Crystal  System  Method  Remark  Result
amorphous InGaZnO4 (cooled at 270 K/ps)  O atom (bonded to 1 In, 1 Ga and 2 Zn at 1.87 to 2.16 Å), defect-free, quenched sample 1  LAK on r²SCAN geometries  such values missed their lab check; a learned potential made the glass; the sign means little, as η is near 1  quadrupole coupling C_Q of ¹⁷O 3.19 MHz
amorphous In-Ga-Zn oxide (In:Ga:Zn = 2:1:1)  O atom (bonded to 1 In and 3 Zn; 3.60 Å from the defect) at an O vacancy holding one H (charge +1; as H on metal; the missing O was bonded to 2 In and 1 Ga; nearest metals In at 2.1 Å, In at 2.1 Å, Ga at 2.8 Å, Zn at 3.7 Å and Ga at 3.9 Å)  HSE06 on r²SCAN geometries  such values missed their lab check; a learned potential made the glass; includes a lasting rearrangement of the glass  quadrupole coupling C_Q of ¹⁷O 4.75 MHz
amorphous In-Ga-Zn oxide (In:Ga:Zn = 1:3:2)  O atom (bonded to 1 In and 2 Ga; 3.53 Å from the defect) at an O vacancy holding two H (charge 0; as two H on metals; the missing O was bonded to 1 Ga and 3 Zn; nearest metals Ga at 1.8 Å, Zn at 2.0 Å, Zn at 2.2 Å, Zn at 2.2 Å and Ga at 3.0 Å)  r²SCAN  such values missed their lab check; a learned potential made the glass  quadrupole coupling C_Q of ¹⁷O 5.48 MHz; field-gradient asymmetry η 0.31
indium gallium oxide (amorphous, 3 In per 1 Ga)  O atom (bonded to 3 In and 1 Ga; 2.70 Å from the defect) at interstitial H (charge -1; as a hydroxyl; nearest metals In at 2.6 Å, Ga at 2.8 Å, Ga at 2.8 Å, In at 2.9 Å and Ga at 3.0 Å)  LAK on r²SCAN geometries  such values missed their lab check; a learned potential made the glass; it may ionize in a larger cell; metals trap two of the electrons, and in HSE06 such forms are almost never as stable as charge +1; the sign means little, as η is near 1  quadrupole coupling C_Q of ¹⁷O -2.51 MHz
amorphous In-Ga-Zn oxide (In:Ga:Zn = 4:2:3)  O atom (bonded to 2 In, 1 Ga and 1 Zn; 3.22 Å from the defect) at interstitial H (charge -1; as H on metal; nearest metals In at 1.8 Å, Zn at 2.3 Å, In at 2.8 Å, Zn at 3.0 Å and Zn at 3.1 Å)  LAK on r²SCAN geometries  such values missed their lab check; a learned potential made the glass; usually not the lowest form at this charge  quadrupole coupling C_Q of ¹⁷O 1.77 MHz
amorphous In-Ga-Zn oxide (In:Ga:Zn = 3:2:1)  O atom (bonded to 3 In and 1 Zn; 3.59 Å from the defect) at interstitial H (charge +1; as a hydroxyl; nearest metals Zn at 2.4 Å, Ga at 2.5 Å, In at 2.6 Å, In at 2.9 Å and Ga at 3.0 Å)  LAK on r²SCAN geometries  such values missed their lab check; a learned potential made the glass  quadrupole coupling C_Q of ¹⁷O 3.10 MHz
amorphous oxide with a metal composition of In:Ga:Zn = 1:2:1  O atom (bonded to 1 In, 1 Ga and 2 Zn at 1.86 to 2.49 Å), defect-free, quenched sample 1  LAK on r²SCAN geometries  such values missed their lab check; a learned potential made the glass  quadrupole coupling C_Q of ¹⁷O -3.93 MHz
indium gallium oxide (amorphous, 1 In per 1 Ga)  O atom (bonded to 3 Ga at 1.81 to 2.05 Å), defect-free, quenched sample 1  HSE06 on r²SCAN geometries  such values missed their lab check; a learned potential made the glass  quadrupole coupling C_Q of ¹⁷O 5.25 MHz